DFT results

According to DFT-r2SCAN, ZrNiAuIn [F$\bar{4}$3m] has a Zr 4d orbital occupancy per atom of 3.2, a centre of gravity of the occupied Zr 4d states with respect to the Fermi energy of -2.65 eV, a Ni 3d orbital occupancy per atom of 8.9, a centre of gravity of the occupied Ni 3d states with respect to the Fermi energy of -1.50 eV, an Au 5d orbital occupancy per atom of 9.5 and a centre of gravity of the occupied Au 5d states with respect to the Fermi energy of -5.60 eV.